{"compound": "MoSi2 (moly disilicide)", "space_group": "I4/mmm", "system": "disorder due to antisite defects, Bragg–Williams order parameter 0.50, with 1 for perfect order and 0 for complete disorder, initialized ferromagnetically", "method": "PBEsol", "remark": "the lattice partly rebuilt itself on relaxing; a cell changed shape, which a film might not allow; relaxed without spin", "typical distance from Mo to the nearest Mo [Å]": 2.88, "typical distance from Mo to the nearest Si [Å]": 2.48, "typical distance from Si to the nearest Si [Å]": 2.47}
{"compound": "O-vacancy defect near the interface of an amorphous Y2O3 film on amorphous SiO2", "system": "d = 1.3 Å into a-Y2O3 from interface 1, 4 Y nearest neighbors, EF − EV(a-Y2O3) = 0, O2-molecule chemical potential", "method": "r2SCAN", "remark": "one site in one model; not checked against measurements", "formation energy (charge +1) [eV]": 3.41, "formation energy (charge 0) [eV]": 6.90}
{"compound": "clean CoSi2(111) with the surface stacking sequence Si/Co/Si", "system": "surface Co atom (bonded to 7 Si, and to P of the adsorbate; 2.0 Å below the adsorbate-free surface's top heavy atom) beside reacted PCl3 (split into P (on Co and Si), 2 × Cl (on Si) and Cl (on Co and Si)), adsorption density 0.91 nm⁻²", "method": "r2SCAN on r2SCAN+rVV10 geometries", "remark": "other products may be lower", "Bader charge of Co (ground state) [e]": -0.12, "Bader charge of Co (with the core hole, counting its charge) [e]": -0.02}
{"compound": "hydroxylated monoclinic HfO2(-111), with 2.3 terminal OH and 2.3 bridging OH per nm²", "system": "C atom (in C7H11NZr; bonded to H, 2 C and Zr; one of 5 alike) of the adsorbed product of the step O-H* + O-Zr(C5H5)(NMe2)2* → (O)2Zr(C5H5)(NMe2)* + HNMe2 (earlier: ZrCp(NMe2)3 binds at O-H and loses NMe2 as HNMe2), coverage 0.76 per nm²", "method": "PBEsol ΔSCF on r2SCAN+rVV10 geometries", "remark": "its lab check passed, but had no case like this; the product may have lower forms", "core-level C 1s binding energy (from the vacuum level of the adsorbate-free surface, calibrated to one measured line) [eV]": 289.43}
{"compound": "H_i near SiO2/4H-SiC on the polar (0001) and (0001̄) faces (model 3)", "system": "C-face (000-1) 4H-SiC/a-SiO2 interface 2, 2.4 Å on the SiO2 side, bonded to 1 O in the +1 state and to 1 O in the -1 state", "method": "TASK", "remark": "one site in one model; includes a wider rearrangement of the stack; its rebonding leaves an atom further out short of a bond; involves a charge that breaks a bond of the interface's own; the H stays a proton, with its electrons on the stack's own atoms; its depth differs with its charge; the same calculation in HSE06 missed its lab check", "effective correlation energy U (charge 0) [eV]": 1.95}
{"compound": "InGaZnO4 in the amorphous phase", "system": "O atom (bonded to 1 In, 1 Ga and 2 Zn; 3.46 Å from the defect) at an O vacancy with one H 4.2 Å away (charge -1; as H on metal; the missing O was bonded to 2 In, 1 Ga and 1 Zn; the metals nearest to the vacant site are In at 1.6 Å, In at 2.0 Å, Zn at 2.2 Å, Ga at 3.3 Å and Ga at 3.4 Å)", "method": "r2SCAN", "remark": "such values missed their lab check; a learned potential made the glass; metals trap two of the electrons, and in HSE06 such forms are almost never as stable as charge +1", "quadrupole coupling C_Q of ¹⁷O [MHz]": -3.91, "field-gradient asymmetry η": 0.71}
{"compound": "Al1 Zr1", "space_group": "Cmcm", "system": "Vac_{Al}-C_{i} pair, in a hole beside the vacant site", "method": "r2SCAN", "remark": "not checked against measurements", "formation energy relative to that of off-center C on Al's site [eV]": -0.17, "formation energy relative to that of C's most stable site (extreme Zr-rich limit, where a native defect costs no energy) [eV]": 1.39, "formation energy relative to that of C's most stable site (extreme Al-rich limit, where a native defect costs no energy) [eV]": 2.73, "formation energy relative to that of C's most stable site (chemical potentials midway between their two extremes) [eV]": 2.06}
{"compound": "zero-bias junction of w-Al0.67Sc0.33N(0001) with Ti-terminated TiN(111) on both sides", "system": "8 cation planes thick, ordered alloy with zigzag chains of the rarer cation, rock-salt TiN strained to fit the film, abrupt single-domain model, with 1 N removed and 1 O added for each outermost cation at its top interface, polarized away from the top interface", "method": "LDA on r2SCAN+rVV10 geometries", "remark": "not checked against measurements; the electrode is strained by up to 5.6%; includes any change in the interface's reconstruction", "energy change from the stoichiometric interface (relative to N2 and O2 at 0 K, uncorrected) [eV per N replaced]": -1.88}
{"compound": "SiC (carborundum)", "space_group": "F-43m", "system": "Si-site V impurity at the Lomer edge dislocation with C core, Burgers vector 1/2⟨110⟩, line along ⟨110⟩, glide plane (001), core structure: 5/7 ring, one defect per 12.3 Å of line", "method": "r2SCAN", "remark": "the crystal between the cell's cores is strongly sheared", "distance from V to its nearest atom (in the bulk, charge +1) [Å]": 1.92, "Löwdin charge of V (in the bulk, charge +1) [e]": 1.18}
{"compound": "zincblende gallium(III) arsenide", "space_group": "F-43m", "system": "Sn_{Ga}-B_{Ga} pair, charge +1, Cs symmetry, local vibrational mode: the 2nd highest of 3", "method": "r2SCAN", "isotope shift of the harmonic wavenumber (¹⁰B in place of ¹¹B at the defect's B) [cm-1]": 22.7}
{"compound": "beta-gallia", "system": "O_{i}-Zr_{Ga} pair, charge 0, spin 1/2, on the Ga site with 6 O at a mean 2.00 Å, about C1 symmetry, nucleus: O with 1 Ga at 2.00 Å, 2 O at 2.05 to 2.19 Å and 1 Zr at 2.08 Å, part of the defect and with the most spin", "method": "DD-PBE0 on HSE06 geometries", "remark": "this charge is never the stable one", "isotropic ¹⁷O hyperfine coupling a [MHz]": -36.9, "axial ¹⁷O hyperfine coupling b (A∥ = a + 2b) [MHz]": -109, "quadrupole coupling eQVzz/h of ¹⁷O [MHz]": -8.93, "net spin on the atom (in its Voronoi cell) [electrons]": 0.641}
{"compound": "vacancy-compensated Sc-doped Pca2₁ Hf0.75Zr0.25O2, Sc on 12.5% of cation sites and vacancies on 3.12% of O sites", "system": "zero stress, single Hf21Zr7Sc4O62 SQS, homogeneous polarization switching via Pbcm, O ions crossing the cation planes", "method": "LDA", "remark": "the same calculation in r2SCAN+rVV10 missed its lab check; real films switch at far lower fields", "intrinsic coercive field from the path's steepest slope (forward) [MV/cm]": 19.8, "intrinsic coercive field from the path's steepest slope (backward) [MV/cm]": 21.1}
{"compound": "rutile titania", "system": "point defect Os_{Ti}, spin magnetic moments of 2 and 3 μB in charge states +2 and +1, respectively", "method": "DD-r2SCAN", "remark": "depends on the cell's size; such values missed their lab check", "relaxation energy (charge +2, from the geometry of charge +1) [eV]": 0.76, "Huang Rhys factor (charge +2, from the geometry of charge +1)": 14, "effective phonon energy (charge +2, along the +2/+1 configuration coordinate) [meV]": 45, "relaxation energy (charge +1, from the geometry of charge +2) [eV]": 0.84, "Huang Rhys factor (charge +1, from the geometry of charge +2)": 16, "effective phonon energy (charge +1, along the +2/+1 configuration coordinate) [meV]": 46}
{"compound": "third transition state for neutral hydrolysis of the Si-O bond of Si(OH)2F-OSi(OH)3, a cluster model of SiO2, in pure water", "system": "1 further explicit water, in pure water, associative path; at this point: Si-O breaks", "method": "B3LYP-D4/C-PCM", "Si-O distance (bond to the leaving group) [Å]": 2.220, "magnitude of the imaginary frequency [cm-1]": 130}
{"compound": "Si2N2O (disilicon dinitride oxide)", "space_group": "Cmc21", "system": "point defect Mn_{Si}, charge -1, spin 2, about C1 symmetry, nucleus: Si with 1 O at 1.64 Å and 3 N at 1.67 to 1.74 Å, 3.13 Å from the atom with the most spin", "method": "r2SCAN on HSE06 geometries", "net spin on the atom (in its Voronoi cell) [electrons]": 0.015}
{"compound": "2×1-reconstructed (100) face of germanium with each row consisting of identically oriented OH–Ge–Ge–H dimers", "system": "band of the Ge-O stretch of OH bonded to Ge (2 modes per cell) at the reacting site after the step O-H* + Hf(NEtMe)4 → O-Hf(NEtMe)3* + HNEtMe, 1.3 nm² supercell", "method": "PBEsol", "remark": "not checked against measurements; the product may have lower forms; rough, from few k-points", "infrared intensity (per cell, summed over both in-plane directions) [km/mol]": 52}
{"compound": "amorphous indium gallium zinc oxide with an atomic ratio of In:Ga:Zn = 10:1:1", "system": "In atom (bonded to 6 O; 2.99 Å from the defect) at interstitial H (charge -1; as H on metal; nearest metals In at 1.9 Å, In at 2.0 Å, Zn at 2.5 Å, In at 3.0 Å and In at 3.6 Å)", "method": "r2SCAN", "remark": "such values missed their lab check, which had only other elements; a learned potential made the glass; usually not the lowest form at this charge", "quadrupole coupling C_Q of ¹¹⁵In [MHz]": 238, "field-gradient asymmetry η": 0.24}
{"compound": "reactant complex of the gas-phase reaction Si(CH3)3(NHSi(CH3)3) + Si(NH2)(OSiH3)3 → Si(CH3)3(NH2) + Si(CH3)3(NHSi(OSiH3)3)", "system": "singlet; second reactant: a molecular model of an amino group on oxide; surface modeled: silicon oxynitride", "method": "ωB97X-D3(BJ)", "entropy at 298 K and 1 bar relative to the separated reactants [J/(mol K)]": -208.1, "total Hirshfeld charge on the first reactant's atoms [e]": 0.03}
{"compound": "ZrSiO4", "space_group": "I41/amd", "system": "La on Zr's site next to interstitial H, charge -1, spin 1/2, about C1 symmetry, nucleus: O with 1 Si at 1.61 Å and 2 Zr at 2.18 to 2.21 Å, 2.21 Å from the atom with the most spin", "method": "r2SCAN on HSE06 geometries", "remark": "this charge is never the stable one; in a test radical the isotropic part was over 25% off the all-electron value", "isotropic ¹⁷O hyperfine coupling a [MHz]": 1.26, "axial ¹⁷O hyperfine coupling b (A∥ = a + 2b) [MHz]": -1.61}
{"compound": "a Ga vacancy near the interface of Al2SiO5 on GaN(0001)", "system": "4.1 Å into the GaN from interface 2, the N face, (000-1), of GaN against Al2SiO5, at a site bonded to 4 N", "method": "HSE06", "remark": "one site in one model; the defect moves or rebonds away from this site", "net spin moment (charge state +3) [μB]": 0.00, "shortest distance across the vacancy, N-N (charge state +3) [Å]": 1.52}
{"compound": "bare Ta(110)", "system": "ordered monolayer of the thiol C11H22S (R-SH → RS* + ½ H2, R = undec-10-enyl), 5.21 molecules per nm², 2 per cell", "method": "r2SCAN+rVV10 on rev-vdW-DF2 geometries", "remark": "not checked against measurements", "reaction energy per molecule (from the uncoated surface and the gas, negative if favourable) [eV]": -3.74, "work function of the uncoated surface [eV]": 5.02}
{"compound": "the reaction Al(CH3CH(CH2)CH3)2(EtCp)* → Al(CH3CH(CH2)CH3)2* + (EtCp)* on Al/Ru-terminated RuAl(110)", "method": "optB88-vdW//rev-vdW-DF2", "remark": "this method puts whole depositions too far uphill; an adsorbate's ring lies on the surface, and has nearly left its metal", "reaction energy (each species adsorbed separately) [eV]": -0.30}
{"compound": "NH3* dissociation to NH2* + H* on CH2CHCH2/Mo(321) with 2.7 CH2CHCH2 species/nm²", "system": "1.11 nm² surface supercell", "method": "RPBE//rev-vdW-DF2", "remark": "not checked against measurements", "reaction energy (each species adsorbed separately) [eV]": -0.85}
{"compound": "amorphous indium gallium zinc oxide with an atomic ratio of In:Ga:Zn = 1:3:6", "system": "Ga atom (bonded to 4 O at 1.80 to 1.87 Å), defect-free, melt-quenched sample 8", "method": "r2SCAN", "remark": "such values missed their lab check; a learned potential made the glass", "quadrupole coupling C_Q of ⁷¹Ga [MHz]": 26.2, "field-gradient asymmetry η": 0.25}
{"compound": "MgO (magnesia)", "space_group": "Fm-3m", "system": "N_{O}-Al_{Mg} pair, charge +1, spin 1/2, about C2v symmetry, nucleus: Al with 5 O at 1.95 to 1.99 Å and 1 N at 1.98 Å, part of the defect, 1.98 Å from the atom with the most spin", "method": "HSE06", "remark": "the isotropic part lacks core polarization", "isotropic ²⁷Al hyperfine coupling a [MHz]": -26.0, "axial ²⁷Al hyperfine coupling b (A∥ = a + 2b) [MHz]": 0.65}
{"compound": "HfAl2O5 glass", "system": "one triplet O2 molecule, at one cell's bottleneck, in a ring of 6 Al, 1 Hf and 7 O atoms, centred 1.85 Å from the nearest atom of the undisturbed glass, closest contact O to O 2.13 Å", "method": "r2SCAN+rVV10", "remark": "not checked against measurements; a learned potential made the glass; bonds of the glass change; the search can miss sites where the gas takes an electron or reacts; for the intact gas, which may also react with the glass; the gas is partly an ion, which semilocal DFT favours; some of the gas's spin passes to the glass; one of the path's saddles is unconfirmed, so the barrier may be too low; a lower path may be missing", "barrier to permeation (highest point of the easiest path through the glass, relative to the free gas) [eV]": 4.64, "barrier to diffusion (highest point of the easiest path through the glass, relative to the lowest site) [eV]": 3.12, "zero-point correction to the barrier to permeation [eV]": 0.05}
{"compound": "reaction hfac* → CF2C(O)CHC(CF3)O* + F* on Al/Cu-terminated η2-CuAl(001) (axes b < c < a)", "system": "hfac: hexafluoroacetylacetonate", "method": "rev-vdW-DF2", "C-F distance in the transition state (breaking bond) [Å]": 1.57, "magnitude of the transition state's imaginary frequency (rigid slab) [cm-1]": 49, "net Bader charge on the adsorbate in the transition state [e]": -2.51, "zero-point correction to the forward barrier [eV]": -0.03}
{"compound": "(101) surface of α-cristobalite SiO2 with 4.9 Q³ silanols/nm²", "system": "band of the O-H stretch of OH bonded to Al (one mode per cell) at the reacting site after the step Al-O-H* + HfCl4 → Al-O-HfCl3* + HCl (earlier: AlMe3 monomer binds at O-H and loses Me as CH4, then H2O replaces the grafted group's Me with OH, releasing CH4 (twice)), 1.6 nm² supercell", "method": "PBEsol", "remark": "not checked against measurements; the product may have lower forms", "infrared intensity (per cell, field normal to the surface) [km/mol]": 32}
{"compound": "magnesium aluminum oxide spinel", "system": "point defect Ce_{Al}", "method": "DD-RSH-CAM", "distance from the Ce atom to its nearest neighbour, O (charge +1) [Å]": 2.17, "displacement of the Ce atom from the lattice site (charge +1) [Å]": 0.00, "distance from the Ce atom to its nearest neighbour, O (charge 0) [Å]": 2.26, "displacement of the Ce atom from the lattice site (charge 0) [Å]": 0.01, "distance from the Ce atom to its nearest neighbour, O (charge -1) [Å]": 2.30, "displacement of the Ce atom from the lattice site (charge -1) [Å]": 0.07}
{"compound": "Ru(cyclo[CCHCHCHCH])(C2H5)(CO)2* on the Ru(10-11) surface", "method": "rev-vdW-DF2", "remark": "a ligand is bound by another atom than usual; an adsorbate's ring lies on the surface, and has nearly left its metal; some starts fell apart, so it may be short-lived", "net Bader charge on the adsorbate [e]": -1.11}
{"compound": "a bilayer of H-MoSTe (S-Mo-Te from the bottom) in AbA BcB stacking", "system": "sites lettered from the bottom, anions in capitals", "method": "HSE06-D3(BJ) on r2SCAN+rVV10 geometries", "remark": "not checked against measurements; rough, as the gap is nearly or fully closed", "electrostatic potential step (vacuum above minus below) [mV]": 2920.4}
{"compound": "substitutionally Al-doped w-CdSe (P6₃mc), Al_Cd at 2.78% site fraction of the Cd sublattice, 4.9×10²⁰ cm⁻³", "system": "neutral dopants in a periodic supercell, lattice constants fixed at the undoped r2SCAN+rVV10 values, without SOC", "method": "LAK on r2SCAN geometries", "remark": "not checked against measurements", "shift of the valence band edge on doping (aligned at the host's cores) [eV]": -0.037, "spectral weight kept by the valence band edge [%]": 92, "share of the valence band edge on Al [%]": 0.1, "shift of the conduction band edge on doping (aligned at the host's cores) [eV]": -0.061, "spectral weight kept by the conduction band edge [%]": 99, "share of the conduction band edge on Al [%]": 1.5}